DFT results

OH⁻ attack, with N(CH3)4⁺, on the Si-Si bond of SiH-Si in water, at a corner site of a ten-atom Si cluster capped with H that models a Si(111) surface, 3 further explicit waters, etchant at 1 mol/L, its parts already together, associative path / r2SCAN-D4/SMD//B3LYP-D4 (remark: this method missed its lab check; the change with temperature is unreliable) / log10 of the per-bond transition state theory rate in s⁻¹ at 80 °C with 1 M preformed etchant complex 3.4
oxidation of the Ga–P bond in the GaP cluster model Ga(OH)2(H2O)-PH2 by H2O2 in aqueous solution, 4 further explicit waters, etchant at 1 mol/L, multistep oxidation / PBE0-D3(BJ)/SMD//B3LYP-D4 (remark: this method missed its lab check; the change with temperature is unreliable; the metal has fewer neighbors than in many solids, so may react far more easily than its film; the metal may hold too few waters; ωB97M-V's barriers on metals are below measured ones) / log10 of the per-bond transition state theory rate in s⁻¹ at 80 °C in 1 M etchant -1.1